Computed values

When the Mg-Pd-Sn compound MgPd<sub>3</sub>Sn [C2/c, No. 15] is calculated with r2SCAN meta-GGA, the average partial charge on magnesium by Bader partitioning is 1.61 e, the average partial charge on palladium by Bader partitioning is -0.71 e and the average partial charge on tin by Bader partitioning is 0.53 e.